DFT results

compound & symmetry & system & method & remark & calculated energy gap [eV] \\
\hline
YNi2Cu4 & - & (101) film, about 8 Å thick (on the ordered crystal's own axes) & MS-PBEl & - & 0.00 \\
Ca5LaN4 & C2/m, monoclinic & (010) slab, 7.2 Å thick film & hybrid DFT (HSE06) & - & 0.00 \\
VOF2 & Imm2, orthorhombic & 2D form, number of layers: 1 & r²SCAN+D3(BJ) & - & 1.22 \\
ZrAu2 & - & (110) film, about 10 Å thick, with Pd for the outermost Au & WC & - & 0.00 \\
YbPd4Pt & Cmmm, orthorhombic & - & DFT (r2SCAN) & 4f levels left out & 0.00 \\
Yb2GdIn3 & P-3m1, trigonal & - & DFT (r2SCAN) & 4f levels left out & 0.00 \\
Pt2NiZn & I4/mmm, tetragonal & - & TM & - & 0.00 \\
SbSeCl & P3m1, trigonal & - & HSE06+D3(BJ) & - & 1.46 \\
PdAuBi4 & P2_1/c, monoclinic & (010) slab, 6.8 Å thick film & DFT (r2SCAN) & - & 0.00 \\
La2Fe2P2N & C2/m & (110) surface, 3.5 Å film & hybrid DFT (HSE06) & - & 0.00 \\
Sr2MgV2O8 & R-3m, rhombohedral & - & hybrid DFT (HSE06) & - & 5.16 \\
Ta2MoN3 & Pmc2_1, orthorhombic & - & r²SCAN+SOC & - & 0.00 \\